Computed values

Task: estimate the DFT-r2SCAN result for the (001) surface plane of orthorhombic ZrPt (space group Cmcm).
Answer: surface energy σ 2.06 J/m²

Task: estimate the r2SCAN+D4 result for orthorhombic H2SeO3 (space group P2_12_12_1).
Answer: calculated band-gap energy 4.98 eV

Q: What does r2SCAN+U fit to orders give for tetragonal NiTeO4 (space group I4_1md) (transition: Néel)?
A: The θCW (fit to energies of magnetic configurations) is -132 K.

Task: estimate the DFT-r2SCAN result for tetragonal MgZnTe2 (space group I-42d).
Answer: density ρ 4.60 g/cm3, signed distance to the hull of all other phases (positive above) 14 meV atom⁻¹ and atomisation energy per atom 2.73 eV atom⁻¹

Q: What does DFT-PBE give for MgAgGe (space group P4/nmm)?
A: The shear modulus G is 19 GPa and the E is 52 GPa.

Task: estimate the PBEsol, on the structure from r2SCAN+rVV10, of the electrons alone result for Ra7SrO8 (space group P4/mmm).
Answer: refractive index n (PBEsol) 2.089 and birefringence Δn calculated with PBEsol 0.003

Q: What does DFT-PBE give for cubic Sm3InN (space group Pm-3m) (remark: 4f levels left out)?
A: The calculated band-gap energy is 0.00 eV.

Q: What does DFT-r2SCAN give for tetragonal CaNi4Sn2 (space group I4/mcm)?
A: The cell volume per atom is 16.3 Å³ per atom.

Task: estimate the DFT-PBE result for monoclinic Cs2PrSbSe (space group C2/m).
Answer: formation enthalpy -1.01 eV atom⁻¹

Q: What does DFT-r2SCAN give for orthorhombic LaCo5P3 (space group Cmcm)?
A: The formation enthalpy is -0.72 eV atom⁻¹.

Q: What does DFT-r2SCAN give for orthorhombic CePd3Al5 (space group Cmcm) (remark: the magnetic order is undecided)?
A: The site magnetic moment (max.) is 1.07 μ_B, the volume magnetization μ0M is 0.08 T and the absolute spin polarisation at the Fermi level is 11 %.

Task: estimate the DFT-HSE06 result for Ir3SBr7 (space group P3m1).
Answer: calculated lowest direct bandgap 2.34 eV